We ran r2SCAN meta-GGA on the (100) surface of BaCoTe2O8 [C2/m] (8.5 Å film) and found that its ionisation energy is 6.10 eV.
When the (001) surface of Rh2Ga5 [C2/c] (7.1 Å film) is calculated with DFT (PBEsol), the workfunction is 4.36 eV.